Computed values

With MACE-MPA-0 (machine-learned potential), we obtain for Al2CuNi2Ti (No. 38) (remark: without LO-TO splitting) an ω_max(Γ) of 304 cm-1.

Calculations on Ag3Au2Y3 (No. 189) with HSE06 yield an electronic density of states near the Fermi level (within about 0.2 eV) of 0.446 states/eV per atom.

Calculations on a (10-10)-oriented surface of Cu2Au3Zr3 (No. 189) (17.8 Å thick film) with HSE06 (remark: doubtful: it includes the strain energy of another functional's geometry) yield a surface energy per unit area of 1.55 J m-2.

With r2SCAN, we obtain for a lead-on-gallium substitution (Pb_Ga) (3-fold site) in SnGa5Ba5 (No. 187) (substituted fraction x = 1/20) an electronic density of states near the Fermi level (within about 0.4 eV) of 0.331 states/eV per atom.

With r2SCAN, we obtain for a (1 0 1)-oriented surface of Ir2BaB2 (No. 139) (11.1 Å thick film) an electronic density of states near the Fermi level (within about 0.2 eV) of 0.420 states/eV per atom.

With PBEsol, we obtain for GaAlLa2O6 (No. 14) a mean clamped-ion dielectric constant of 4.890 and a polarization-averaged long-wavelength refractive index of 2.211.

Calculations on Ga2Al5N7 (Imm2) with optB86b-vdW (remark: doubtful: it includes the strain energy of another functional's geometry) yield a ΔEf of -1.31 eV/atom.

With r2SCAN+D3(BJ), we obtain for an antimony-on-tantalum substitution (Sb_Ta) (13-fold site) in Ta2Se (No. 129) (with 12.5% antimony) an a of 3.430 Å, a length of lattice vector c of 9.759 Å, a mean distance between the dopant and its 13 nearest neighbours of 3.023 Å and a volumetric strain based on volume per atom of 2.153 %.

With r2SCAN, we obtain for a (1 0 0)-oriented surface of In3Ca2 (No. 43) (10.8 Å thick film) a nearest-neighbor distance averaged over all atoms of 3.062 Å, a z_max − z_min of the slab's atomic positions of 9.335 Å and a smallest interatomic separation of 2.924 Å.

Calculations on a chlorine-on-tellurium substitution (Cl_Te) in Hf5Te4 (No. 87) (substituted fraction x = 1/12) with r2SCAN yield an a of 10.73 Å, a length of lattice vector c of 3.731 Å, a mean distance between the dopant and its 6 nearest neighbours of 2.806 Å and a volumetric strain based on volume per atom of -1.465 %.

With LDA, we obtain for a neutral zinc vacancy (V_Zn) in Pb2ZnCdCs4 (No. 12) (vs. pure elements, 32 atoms/cell) (remark: doubtful: it includes the strain energy of another functional's geometry) an E_f of 0.59 eV.

Calculations on a (1 0 0)-oriented surface of CdMg2S2Se (No. 36) (6.2 Å thick film) with HISS yield an ionization potential of 7.05 eV.

With PBEsol, we obtain for a platinum-on-tungsten substitution (Pt_W) in WBaO4 (No. 15) (substituted fraction x = 1/4) a substitutional energy of 10.49 eV.

With r2SCAN, we obtain for a (1 1 0)-oriented surface of Cu2AgPt (No. 123) (3.9 Å thick film) a surface energy per unit area of 1.65 J m-2.

With r2SCAN+D3(BJ), we obtain for 1T-HfS2 (P-3m1) a hole effective mass (harmonic mean over directions) of 0.780 mₑ.

Calculations on a (11-20)-oriented surface of NiTeS2 (No. 166) (5.1 Å thick film) with HSE06 (remark: doubtful: it includes the strain energy of another functional's geometry) yield a surface energy per unit area of 0.26 J m-2.